First-principles data

[r2SCAN+rVV10] moganite (SiO2) [C2/c]: modulus of rigidity (G) = 33 GPa, E-modulus = 75 GPa [measured: SiO2 (amorphous, fused quartz): Young's modulus = 73 GPa; SiO2 (amorphous, glass): shear modulus = 31 GPa]
[r²SCAN] NbTiN2 [P63/mmc]: modulus of rigidity (G) = 182 GPa, E-modulus = 456 GPa